Simulation summary

barium silver antimonide Ba₂AgSb [R3m, No. 160]; r2SCAN (remark: without LO-TO splitting); highest Γ-point phonon frequency 109 cm^-1
Rh₃CuNi₄ intermetallic [P4/mmm, No. 123]; r2SCAN; theoretical density 10.42 g/cm3; mean nearest-neighbour distance 2.545 Å; unit-cell edge length a 2.610 Å; c-axis lattice parameter 14.19 Å; Ni-site bond length averaged over the 8 nearest neighbours 2.561 Å
CsLiMgS2 [I-4m2]; r2SCAN; unit-cell edge length a 4.190 Å; c-axis lattice parameter 14.15 Å; theoretical density 3.051 g/cm3; mean nearest-neighbour distance 2.711 Å
CuAsSe [P3̄m1, No. 164]; HISS+SOC; DOS near EF (about ±0.2 eV) 0.212 states/eV per atom
lutetium indium gold oxide LuIn₂AuO₆ [P1̄, No. 2]; HSE06; mean atomic volume 12.8 Å^3/atom
lithium zirconium selenide LiZrSe₂ [P3̄m1, No. 164], under uniaxial strain of -0.75% in the [0001] direction; HSEsol (remark: without LO-TO splitting); highest Γ-point phonon frequency 346 cm^-1
TiNiCu₂ intermetallic [P4/nmm, No. 129]; EAM (force field) (remark: doubtful: it relaxed to a cell whose proportions differ from the given one's by over 8%; without LO-TO splitting); highest Γ-point phonon frequency 262 cm^-1
barium gold phosphide Ba₂AuP [R3m, No. 160]; PBEsol; E_form -0.80 eV/atom
rubidium potassium technetium oxide Rb₂KTcO₄ [I4̄, No. 82]; HSE06; calculated band gap Eg 2.18 eV
V₂In intermetallic [I4/mmm, No. 139]; r2SCAN; intrinsic resistivity at 300 K 16.4 μΩ-cm
magnesium beryllium mercury telluride Mg₂BeHg₃Te₆ [P3m1, No. 156]; PET-OMat-S (machine-learned potential); GH 13.33 GPa; E_Hill 35.59 GPa; C11 54.51 GPa; C12 27.00 GPa; C13 23.76 GPa; C33 65.00 GPa
Ta₃WSe₄Te₄ [P3m1, No. 156]; LDA; DOS near EF (about ±0.4 eV) 0.643 states/eV per atom
Ga4NSbPAs [I-4]; PET-OMat-S (machine-learned potential); mean atomic volume 20.6 Å^3/atom
AlAu3 [Pm-3m]; HISS; mean atomic volume 16.8 Å^3/atom
zinc-blende CdS [F-43m]; AFQMC; B0 65 GPa [lab value: CdS (greenockite, P63mc): bulk modulus = 62.7 GPa (single crystal, 298 K, adiabatic)]
TiSn2Se6 [C2/m], -3.6% uniaxial strain along [010]; LDA; lowest zone-center optical phonon frequency (negative if imaginary) 34.98 cm^-1